Gd₃S₂F₄ [I4/mmm], +3% axial strain in the [001] direction by PBEsol+SOC -> magnetic moment per atom 2.25 μ_B/atom
Hf₂CrN [P6₃/mmc] by AM05 (remark: not the ground state) -> magnetic moment per atom 0.55 μ_B/atom
Cd3MnTe4 [R3m], spins ferromagnetic by LDA -> magnetic moment per atom 0.62 μ_B/atom
Hg₂Mn₂SeTe₃ [P3m1], lattice fixed to that of Hg₂Zn₂SeTe₃ by PBEsol -> magnetic moment per atom 1.23 μ_B/atom